DFT-r2SCAN gives a Zn atom (neighbours O at 1.99, 1.99, 1.99 and 2.01 Å; nearest metal Zn at 2.86 Å; 3.8 Å from the defect) at an O vacancy (charge +1; the missing O was bonded to 2 Ga and 1 Zn; nearest metals Ga at 1.6 Å, Ga at 1.9 Å, Zn at 2.1 Å, Zn at 3.8 Å and Ga at 3.8 Å) in amorphous In-Ga-Zn-O (In:Ga:Zn = 1:3:2) (remark: not checked against measurements; a learned potential made the glass; the isotropic part lacks core polarization; this form is never the stable one in HSE06) an A_iso(⁶⁷Zn) of 18.1 MHz, a smallest-magnitude principal component of the zinc-67 hyperfine interaction of 16.6 MHz, an intermediate-magnitude principal component of the zinc-67 hyperfine interaction of 17.1 MHz and a ⁶⁷Zn hyperfine coupling Azz (largest-magnitude principal value) of 20.6 MHz.

DFT-r2SCAN gives a Zn atom (neighbours O at 1.93, 1.93, 2.04 and 2.05 Å; H at 1.74 Å; nearest metal In at 2.90 Å; 1.74 Å from the defect) at interstitial H (charge 0; as H on metal; nearest metals Zn at 1.7 Å, In at 2.4 Å, Ga at 2.5 Å, Ga at 2.6 Å and In at 3.0 Å) in InGaZnO4 (amorphous, quench rate = 3 K/ps) (remark: a learned potential made the glass; the isotropic part lacks core polarization; this form is never the stable one in HSE06) an A_iso(⁶⁷Zn) of -66.5 MHz, a smallest-magnitude principal component of the zinc-67 hyperfine interaction of -47.2 MHz, an intermediate-magnitude principal component of the zinc-67 hyperfine interaction of -70.2 MHz and a ⁶⁷Zn hyperfine coupling Azz (largest-magnitude principal value) of -82.0 MHz.

HSE06 on r²SCAN geometries predicts that a Zn atom (neighbours O at 1.95, 1.95, 1.96 and 1.97 Å; H at 1.94 Å; nearest metal Ga at 3.07 Å; 1.94 Å from the defect) at interstitial H (charge 0; as H on metal; nearest metals Zn at 1.9 Å, Ga at 2.7 Å, Ga at 3.0 Å, Ga at 3.2 Å and Zn at 3.4 Å) in amorphous In-Ga-Zn-O (In:Ga:Zn = 1:2:1) (remark: a learned potential made the glass; the structure isn't a minimum in HSE06; the isotropic part lacks core polarization; this form is never the stable one in HSE06) has an A_iso(⁶⁷Zn) of -35.9 MHz, a smallest-magnitude principal component of the zinc-67 hyperfine interaction of -26.4 MHz, an intermediate-magnitude principal component of the zinc-67 hyperfine interaction of -37.8 MHz and a ⁶⁷Zn hyperfine coupling Azz (largest-magnitude principal value) of -43.4 MHz.

DFT-r2SCAN predicts that a Zn atom (neighbours O at 1.96, 1.97, 1.99 and 2.01 Å; nearest metal Zn at 2.86 Å; 5.09 Å from the defect) at an O vacancy (charge +1; the missing O was bonded to 1 Ga and 3 Zn; nearest metals Ga at 1.9 Å, Zn at 2.5 Å, Zn at 2.6 Å, Zn at 2.7 Å and Ga at 3.6 Å) in amorphous Ga-Zn-O with Ga:Zn = 1:1 (remark: not checked against measurements; a learned potential made the glass; the isotropic part lacks core polarization; this form is never the stable one in HSE06) has an A_iso(⁶⁷Zn) of 8.5 MHz, a smallest-magnitude principal component of the zinc-67 hyperfine interaction of 7.9 MHz, an intermediate-magnitude principal component of the zinc-67 hyperfine interaction of 8.1 MHz and a ⁶⁷Zn hyperfine coupling Azz (largest-magnitude principal value) of 9.5 MHz.

DFT-r2SCAN gives a Zn atom (neighbours O at 1.87, 1.92 and 2.00 Å; nearest metal In at 2.81 Å; 2.88 Å from the defect) at an O vacancy holding one H (charge 0; as H on metal; the missing O was bonded to 2 In and 1 Zn; nearest metals In at 2.3 Å, Zn at 2.5 Å, Zn at 2.6 Å, In at 2.7 Å and In at 2.8 Å) in amorphous In-Zn-O with In:Zn = 1:5 (remark: not checked against measurements; a learned potential made the glass; the structure isn't a minimum in HSE06; the isotropic part lacks core polarization; this form is never the stable one in HSE06) an A_iso(⁶⁷Zn) of 135 MHz, a smallest-magnitude principal component of the zinc-67 hyperfine interaction of 121 MHz, an intermediate-magnitude principal component of the zinc-67 hyperfine interaction of 127 MHz and a ⁶⁷Zn hyperfine coupling Azz (largest-magnitude principal value) of 156 MHz.

LAK on r²SCAN geometries gives a Zn atom (neighbours O at 2.00, 2.02 and 2.06 Å; nearest metal Zn at 2.72 Å; 2.1 Å from the defect) at an O vacancy (charge +1; the missing O was bonded to 1 Ga and 3 Zn; nearest metals Zn at 1.8 Å, Zn at 2.1 Å, Zn at 2.3 Å, Ga at 2.7 Å and Zn at 2.9 Å) in amorphous In-Ga-Zn-O (In:Ga:Zn = 1:3:6) (remark: not checked against measurements; a learned potential made the glass; the isotropic part lacks core polarization; this form is never the stable one in HSE06) an A_iso(⁶⁷Zn) of 299 MHz, a smallest-magnitude principal component of the zinc-67 hyperfine interaction of 287 MHz, an intermediate-magnitude principal component of the zinc-67 hyperfine interaction of 289 MHz and a ⁶⁷Zn hyperfine coupling Azz (largest-magnitude principal value) of 320 MHz.

HSE06 on r²SCAN geometries predicts that a Zn atom (neighbours O at 1.93, 1.96 and 2.06 Å; nearest metal Ga at 2.71 Å; 1.96 Å from the defect) at an O vacancy holding one H (charge 0; as H on metal; the missing O was bonded to 1 Ga and 3 Zn; nearest metals Ga at 1.6 Å, Zn at 2.0 Å, Zn at 2.1 Å, Zn at 2.8 Å and Ga at 3.2 Å) in amorphous Ga-Zn oxide (Ga:Zn = 1:5) (remark: not checked against measurements; a learned potential made the glass; the isotropic part lacks core polarization; this form is never the stable one in HSE06) has an A_iso(⁶⁷Zn) of 295 MHz, a smallest-magnitude principal component of the zinc-67 hyperfine interaction of 284 MHz, an intermediate-magnitude principal component of the zinc-67 hyperfine interaction of 286 MHz and a ⁶⁷Zn hyperfine coupling Azz (largest-magnitude principal value) of 315 MHz.

HSE06 on r²SCAN geometries gives a Zn atom (neighbours O at 1.93, 1.94, 2.11 and 2.17 Å; H at 2.05 Å; nearest metal Zn at 2.87 Å; 2.05 Å from the defect) at interstitial H (charge 0; as H on metal; nearest metals Zn at 1.7 Å, Zn at 1.8 Å, Zn at 2.1 Å, Zn at 3.5 Å and Ga at 3.5 Å) in amorphous In-Ga-Zn oxide (In:Ga:Zn = 2:1:3) (remark: a learned potential made the glass; the structure isn't a minimum in HSE06; the isotropic part lacks core polarization; this form is never the stable one in HSE06) an A_iso(⁶⁷Zn) of -18.2 MHz, a smallest-magnitude principal component of the zinc-67 hyperfine interaction of -12.7 MHz, an intermediate-magnitude principal component of the zinc-67 hyperfine interaction of -20.3 MHz and a ⁶⁷Zn hyperfine coupling Azz (largest-magnitude principal value) of -21.5 MHz.

DFT-r2SCAN gives a Zn atom (neighbours O at 1.94, 1.97, 2.00, 2.23 and 2.45 Å; nearest metal Zn at 2.82 Å; 5.32 Å from the defect) at an O vacancy holding one H (charge 0; as H on metal; the missing O was bonded to 1 In, 1 Ga and 2 Zn; nearest metals Ga at 1.8 Å, Zn at 2.3 Å, In at 2.5 Å, Zn at 2.5 Å and Ga at 3.4 Å) in amorphous In-Ga-Zn oxide (In:Ga:Zn = 1:1:2) (remark: not checked against measurements; a learned potential made the glass; the isotropic part lacks core polarization; this form is never the stable one in HSE06) an A_iso(⁶⁷Zn) of 7.8 MHz, a smallest-magnitude principal component of the zinc-67 hyperfine interaction of 6.7 MHz, an intermediate-magnitude principal component of the zinc-67 hyperfine interaction of 7.3 MHz and a ⁶⁷Zn hyperfine coupling Azz (largest-magnitude principal value) of 9.4 MHz.

DFT-r2SCAN predicts that a Zn atom (neighbours O at 1.91, 1.91, 1.99 and 2.13 Å; H at 1.87 Å; nearest metal Zn at 2.98 Å; 1.87 Å from the defect) at interstitial H (charge 0; as H on metal; nearest metals Zn at 1.7 Å, Zn at 1.8 Å, Zn at 1.9 Å, Zn at 2.8 Å and Zn at 3.5 Å) in amorphous Ga-Zn oxide (Ga:Zn = 1:2) (remark: a learned potential made the glass; the structure isn't a minimum in HSE06; the isotropic part lacks core polarization; this form is never the stable one in HSE06) has an A_iso(⁶⁷Zn) of -18.6 MHz, a smallest-magnitude principal component of the zinc-67 hyperfine interaction of -8.7 MHz, an intermediate-magnitude principal component of the zinc-67 hyperfine interaction of -19.0 MHz and a ⁶⁷Zn hyperfine coupling Azz (largest-magnitude principal value) of -28.2 MHz.

LAK on r²SCAN geometries predicts that a Zn atom (neighbours O at 1.99, 2.00, 2.07 and 2.16 Å; H at 1.87 Å; nearest metal Zn at 2.99 Å; 1.87 Å from the defect) at an O vacancy holding two H (charge +1; as two H on metals; the missing O was bonded to 2 In and 2 Zn; nearest metals Zn at 2.0 Å, In at 2.0 Å, Zn at 2.2 Å, In at 2.9 Å and Ga at 3.0 Å) in amorphous In-Ga-Zn-O (In:Ga:Zn = 1:1:4) (remark: a learned potential made the glass; the structure isn't a minimum in HSE06; the isotropic part lacks core polarization; this form is never the stable one in HSE06) has an A_iso(⁶⁷Zn) of -16.1 MHz, a smallest-magnitude principal component of the zinc-67 hyperfine interaction of -4.8 MHz, an intermediate-magnitude principal component of the zinc-67 hyperfine interaction of -18.1 MHz and a ⁶⁷Zn hyperfine coupling Azz (largest-magnitude principal value) of -25.2 MHz.

LAK on r²SCAN geometries predicts that a Zn atom (neighbours O at 1.94, 1.99, 2.07 and 2.21 Å; H at 1.78 Å; nearest metal In at 3.05 Å; 1.78 Å from the defect) at interstitial H (charge 0; as H on metal; nearest metals Zn at 1.7 Å, Zn at 1.8 Å, In at 2.4 Å, Zn at 3.2 Å and In at 3.3 Å) in amorphous In-Zn-O with In:Zn = 1:1 (remark: a learned potential made the glass; the structure isn't a minimum in HSE06; the isotropic part lacks core polarization; this form is never the stable one in HSE06) has an A_iso(⁶⁷Zn) of -39.9 MHz, a smallest-magnitude principal component of the zinc-67 hyperfine interaction of -31.6 MHz, an intermediate-magnitude principal component of the zinc-67 hyperfine interaction of -34.1 MHz and a ⁶⁷Zn hyperfine coupling Azz (largest-magnitude principal value) of -53.9 MHz.